| Compound | Space group | Case | Theory | Result |
|---|---|---|---|---|
| tetragonal CoLaGe3 | No. 107 | under biaxial strain of +2% in the (001) plane | LDA | density of states within about 0.2 eV of the Fermi energy 0.405 states/eV per atom; strain energy per atom 9.363 meV per atom; ⟨σ∥⟩ (tension positive) 4.074 GPa |
| monoclinic NiPt2Fe3 | No. 12 | - | GGA-PBEsol | density of states within about 0.2 eV of the Fermi energy 0.689 states/eV per atom; spin polarisation near the Fermi level -47.64 %; maximum local spin moment 2.821 μ_B |
| tetragonal Ag2TaHf5 | No. 115 | ε_[001] = -1.2%, uniaxial | r2SCAN+SOC | density of states within about 0.2 eV of the Fermi energy 0.881 states/eV per atom |
| FeCo3Au3 | Cm | -3% uniaxial strain along [100] | r²SCAN | density of states within about 0.2 eV of the Fermi energy 0.526 states/eV per atom; spin polarisation near the Fermi level -49.84 %; maximum local spin moment 3.147 μ_B; strain energy per atom 2.338 meV per atom; σ (uniaxial, tension positive) -1.680 GPa |
| Nb5Ni | Cmmm | - | WC | density of states within about 0.2 eV of the Fermi energy 1.015 states/eV per atom |
| cubic molybdenum trichloride (MoCl3) | No. 221 | pressure: 0.5 GPa | SCAN | density of states within about 0.2 eV of the Fermi energy 1.129 states/eV per atom; average vF 3.660 10⁵ m/s |
| tetragonal Pd2Ag2Ba2Sb3 | No. 119 | - | LDA | density of states within about 0.2 eV of the Fermi energy 0.219 states/eV per atom |
| HfWB2 | Amm2 | - | SCAN | density of states within about 0.2 eV of the Fermi energy 0.156 states/eV per atom |
| tetragonal Pt2Zr3Mg | No. 123 | - | MS-PBEl | density of states within about 0.2 eV of the Fermi energy 0.907 states/eV per atom |
| Pd2Ge | P63/mmc | - | r2SCAN-L | density of states within about 0.2 eV of the Fermi energy 0.536 states/eV per atom |
| monoclinic ordered Ta0.2Nb0.8 | No. 12 | at the lattice parameters of ZrNb4 | GAM | density of states within about 0.2 eV of the Fermi energy 1.536 states/eV per atom |
| orthorhombic PtTiSi2 | No. 47 | ε_[010] = -2%, uniaxial | r²SCAN | density of states within about 0.2 eV of the Fermi energy 0.520 states/eV per atom; average vF 5.058 10⁵ m/s; strain energy per atom 0.823 meV per atom; σ (uniaxial, tension positive) -0.888 GPa |
| B20 chromium monogermanide | - | pressure: 9 GPa | optB86b-vdW | density of states within about 0.2 eV of the Fermi energy 1.024 states/eV per atom; spin polarisation near the Fermi level 16.91 %; maximum local spin moment 0.524 μ_B |
| YRu | P63/mmc | - | r2SCAN-L | density of states within about 0.2 eV of the Fermi energy 0.412 states/eV per atom; average vF 6.677 10⁵ m/s; energy relative to the CsCl-type phase 32.57 meV per atom |
| monoclinic AlCoFe2Sc2 | No. 12 | - | GGA-PBEsol | density of states within about 0.2 eV of the Fermi energy 0.784 states/eV per atom; spin polarisation near the Fermi level -10.39 %; maximum local spin moment 1.618 μ_B |
| A15 PtV3 | - | pressure: 4.5 GPa | HSE | density of states within about 0.2 eV of the Fermi energy 0.888 states/eV per atom |
| monoclinic BiAu3Se4 | No. 12 | - | MS-B86bl | density of states within about 0.2 eV of the Fermi energy 0.252 states/eV per atom |
| Sc5CoGa4 | P4/mmm | - | MS-PBEl | density of states within about 0.2 eV of the Fermi energy 0.381 states/eV per atom; spin polarisation near the Fermi level 17.35 %; maximum local spin moment 1.306 μ_B |
| TiPdGe | P-62m | +1.6% uniaxial strain along [0001] | vdW-DF3-opt2 | density of states within about 0.2 eV of the Fermi energy 0.559 states/eV per atom; strain energy per atom 1.193 meV per atom; σ (uniaxial, tension positive) 1.546 GPa |
| monoclinic FeSCl | No. 12 | - | rev-vdW-DF2+SOC | density of states within about 0.2 eV of the Fermi energy 0.486 states/eV per atom; maximum local spin moment 1.041 μ_B; largest magnitude of the atomic orbital moment μL 0.031 μ_B |
| VNbTiRu3 | P4mm | - | GGA-PBEsol | density of states within about 0.2 eV of the Fermi energy 0.898 states/eV per atom |
| Mn2Rh3Ge | P-3m1 | - | GGA-PBEsol | density of states within about 0.2 eV of the Fermi energy 0.303 states/eV per atom; spin polarisation near the Fermi level 60.22 %; G_Hill 96.28 GPa; E_VRH 251.8 GPa; elastic stiffness c11 362.3 GPa; elastic stiffness c12 158.8 GPa |
| hexagonal In2Lu | No. 191 | - | HSE | density of states within about 0.2 eV of the Fermi energy 0.300 states/eV per atom; average vF 8.106 10⁵ m/s |
| tetragonal Fe5Nb4Sc | No. 123 | ε_[100] = +2.4%, uniaxial | vdW-DF2 | density of states within about 0.2 eV of the Fermi energy 0.866 states/eV per atom; spin polarisation near the Fermi level 59.24 %; maximum local spin moment 1.082 μ_B |